LDA predicts that Sn2Pb7Si (space group Cm) has an atomic volume of 36.5 Å³ per atom. N12 gives TiNiCo6 (space group I4/mmm) a net spin moment of 0.91 μ_B/atom. r2SCAN gives LaY2RhPd2In3 (space group Amm2) a reflectance at 589 nm of 46.13 %, a n(589 nm) of 2.874, an absorption index k at 589 nm of 2.516, a n(193 nm) of 1.174 and an absorption index k at 193 nm of 1.779. PET-MAD-S 1.6 (machine-learned potential) gives Sr2RuAuZn6 (space group C2/m) (remark: doubtful; without LO-TO splitting) a top zone-centre optical mode of 309 cm⁻¹. r²SCAN+D4 predicts that Mg2CdZnO4 (space group P3m1) has a calculated Eg^dir of 1.253 eV. PBEsol gives V5Pt (space group C2/m) a Debye temperature from elastic constants of 423.4 K. r2SCAN gives PdAu2In6 (space group C2/m) (C2/m order) a density of states N(E) averaged over approximately EF ± 0.4 eV of 0.332 states/eV per atom and a total-energy difference E − E(ordered Immm) of -0.401 meV/atom. vdW-DF predicts that SiTe (space group Cmc2_1) (initial space group Cmc21) has a bulk modulus B0 of 30 GPa. r2SCAN gives Y2FeCoGe4 (space group P1) an enthalpy of formation of -0.52 eV/atom. r²SCAN+rVV10 gives Sn2S3Se (space group P3m1) ((0001) plane strained biaxially by +3%) a CBM effective mass of 0.39 m_0. EAM (force field) predicts that Co4Ag3 (space group I4/mmm) has an atomic volume of 13.8 Å³ per atom. PET-OMat-S (machine-learned potential) gives Y4HfRh5 (space group P4/mmm) (+1% uniaxial strain along [001]) a strain energy per atom of 0.500 meV/atom and a uniaxial stress (tension positive) of 0.799 GPa.